Calculated properties

According to r²SCAN+rVV10, under hydrostatic pressure, Li2AgVO4 (space group I-42m) has a bulk modulus under hydrostatic pressure of 66 GPa.

According to r²SCAN, under hydrostatic pressure, CsLaMgTe2S (space group Cmcm) has a bulk modulus under hydrostatic pressure of 18 GPa.

At the r²SCAN+rVV10, under hydrostatic pressure level, Rb4PdC16Cl6 (space group Cm) shows a bulk modulus under hydrostatic pressure of 23 GPa.

At the r²SCAN, under hydrostatic pressure level, LiAlS2 (space group I-42d) shows a bulk modulus under hydrostatic pressure of 49 GPa.

According to r²SCAN+rVV10, under hydrostatic pressure, cubic perovskite CsCaBr3 (space group Pm-3m) has a bulk modulus under hydrostatic pressure of 24 GPa.

According to r²SCAN+rVV10, under hydrostatic pressure, Mg4TeSe3 (space group P-6m2) has a bulk modulus under hydrostatic pressure of 63 GPa.

At the r²SCAN, under hydrostatic pressure level, CaTiSiO5 (space group C2/c) shows a bulk modulus under hydrostatic pressure of 132 GPa.

At the r²SCAN, under hydrostatic pressure level, Tc2MnB3 (space group Cmcm) shows a bulk modulus under hydrostatic pressure of 292 GPa.

According to r²SCAN+rVV10, under hydrostatic pressure, CsEu2Br4Cl (space group I4/mcm) has a bulk modulus under hydrostatic pressure of 19 GPa.

According to r²SCAN, under hydrostatic pressure, Na2BF3(BF4)2 (space group P1) has a bulk modulus under hydrostatic pressure of 16 GPa.

At the r²SCAN, under hydrostatic pressure level, Th2VS5 (space group C2/c) shows a bulk modulus under hydrostatic pressure of 90 GPa.

According to r²SCAN, under hydrostatic pressure, tetragonal LaOF (space group P4/nmm) has a bulk modulus under hydrostatic pressure of 114 GPa.

According to r²SCAN, under hydrostatic pressure, CeThO4 (space group P4/nmm) has a bulk modulus under hydrostatic pressure of 194 GPa.

At the r²SCAN+rVV10, under hydrostatic pressure level, AgTcO4 (space group I-42m) shows a bulk modulus under hydrostatic pressure of 41 GPa.

At the r²SCAN+rVV10, under hydrostatic pressure level, KNaAu2Se2 (space group P2_1/m) shows a bulk modulus under hydrostatic pressure of 19 GPa.

At the r²SCAN+rVV10, under hydrostatic pressure level, ScAlCO (space group P-3m1) shows a bulk modulus under hydrostatic pressure of 186 GPa.

According to r²SCAN, under hydrostatic pressure, Cs2ZrF6 (space group P-3m1) has a bulk modulus under hydrostatic pressure of 25 GPa.

According to r²SCAN, under hydrostatic pressure, Cs3RhF6 (space group Fm-3m) has a bulk modulus under hydrostatic pressure of 36 GPa.

According to r²SCAN+rVV10, under hydrostatic pressure, HgAu2S2 (space group C2/m) has a bulk modulus under hydrostatic pressure of 32 GPa.

At the r²SCAN, under hydrostatic pressure level, CuRu2O6 (space group P42/mnm) shows a bulk modulus under hydrostatic pressure of 218 GPa.